DFT results

Formula	Space group	experiment	Functional	Calculated E$_g$ [eV]
NaAuTe	P63/mmc	-	HSE06	0.00
Li₃Ba₂US₆	C2/m	-	HSE06	2.81
Zr-Co-Zn compound ZrCoZn$_3$	No. 11	-	r2SCAN	0.00
silver zinc fluoride (AgZnF$_6$)	No. 148	-	r2SCAN	0.32
zinc plutonium fluoride (ZnPuF$_5$)	No. 15	-	r2SCAN+U	2.14
Cu2HfGe	Cmcm	-	r2SCAN	0.00
barium nickel phosphide (BaNi$_2$P$_3$)	No. 63	-	r2SCAN	0.00
lithium indium fluoride (Li$_3$InF$_6$)	No. 14	-	HSE06	7.69
zinc tin oxide (Zn$_2$Sn$_3$O$_8$)	No. 12	-	HSE06	3.28
Mg-Al compound MgAl	No. 63	MgAl (phase not stated): band gap = 0 eV (metallic, no gap)	r2SCAN	0.00
F1 Mn3 O5	No. 31	-	HSE06	0.00
K2ClF6	C2/m	-	HSE06	1.92